* initially bare β-Si3N4(10-10), after replacing 2 N by 3 O at 3.0 places per nm², 1.32 nm² cell: r²SCAN+rVV10 (remark: a rebuilt layer, which a real surface needn't reach; this coverage is unstable against its neighbours, or a lower structure was missed) mean net atomic charge (Bader) before modification, surface Si that gains 1 added O neighbors 3.17 e, mean net atomic charge (Bader) after modification, surface Si with 1 added O neighbours 3.22 e, starting mean length of the surviving Si–N back bonds at surface Si to which 1 added O will be bonded 1.755 Å, avg. Si-N back bond length, modified surface, intact bonds, surface Si with 1 added O 1.750 Å
* HF-adsorbed hydroxylated hexagonal La2O3(0001) (0.8 HF nm⁻², rearranged OH termination), periodic surface cell, 1.20 nm² in area: r²SCAN+rVV10 (remark: a rebuilt layer, which a real surface needn't reach) mean net atomic charge (Bader) before modification, surface La that gains 1 added F neighbors 2.13 e, mean net atomic charge (Bader) after modification, surface La with 1 added F neighbours 2.17 e, starting mean length of the surviving La–O back bonds at surface La to which 1 added F will be bonded 2.479 Å, avg. La-O back bond length, modified surface, intact bonds, surface La with 1 added F 2.510 Å
* rearranged model of F-containing a-SiO2 with O replaced at an areal density of 0.7 nm⁻² by 2 F per O, periodic surface cell, 1.45 nm² in area: r²SCAN+rVV10 (remark: one patch of a glass that a learned potential made) mean net atomic charge (Bader) before modification, surface Si that gains 1 added F neighbors 3.37 e, mean net atomic charge (Bader) after modification, surface Si with 1 added F neighbours 3.38 e, starting mean length of the surviving Si–O back bonds at surface Si to which 1 added F will be bonded 1.618 Å, avg. Si-O back bond length, modified surface, intact bonds, surface Si with 1 added F 1.603 Å
* initially clean diamond(100)-(2×1) with symmetric dimers after adsorption of 4.0 H atoms per nm², periodic surface cell, 1.01 nm² in area: r²SCAN+rVV10 (remark: r2SCAN+rVV10's magnetism here may be an artefact) mean net atomic charge (Bader) before modification, surface C that gains 1 added H neighbors -0.04 e, mean net atomic charge (Bader) after modification, surface C with 1 added H neighbours 0.03 e, initial mean bond distance to back-bonded C neighbours, intact bonds, for surface C that takes up 1 added H 1.469 Å, average length of the unbroken C–C back bonds after surface modification, for surface C atoms with 1 added H attached 1.559 Å